OH-terminated α-cristobalite SiO2(101) with 4.9 single Si-OH groups per nm², band of the O-H stretch of OH bonded to Si (one mode per cell) at the reacting site after the step Mo(CO)6 → Mo(CO)5* + CO, 1.6 nm² surface cell | DFT (PBEsol) (remark: such values missed their lab check in r2SCAN+rVV10; the product may have lower forms) | harmonic vibrational frequency: 3744 1/cm
β-Si3N4(0001) functionalized with NH2 at 6.0/nm² and NH at 6.0/nm², band of the rock of CH3 bonded to N (the 4th highest in wavenumber of 4 such; one mode per cell) at the reacting site after the step N-H* + SiMe3(NMe2) → N-SiMe2(NMe2)* + CH4, 1.5 nm² surface cell | DFT (PBEsol) (remark: such values missed their lab check in r2SCAN+rVV10; the product may have lower forms) | harmonic vibrational frequency: 1039 1/cm
diamond cubic elemental silicon in Fd-3m, No. 227, O on a lattice site (O_Si), charge 0, C2v symmetry, local vibrational mode: the highest of 2, an asymmetric Si-O-Si stretch | PBEsol at r2SCAN's lattice | harmonic mode frequency ω (64-site supercell, Brillouin zone sampled at one point): 796 1/cm
corundum (aluminium oxide), C at the Al position adjacent to Hf at the Al position (C_Al–Hf_Al), charge +2, C3 symmetry, local vibrational mode: the highest of 2, 2-fold degenerate | RPBE at r2SCAN's lattice (remark: its lab check passed, but had no case like this) | harmonic frequency: 1381 1/cm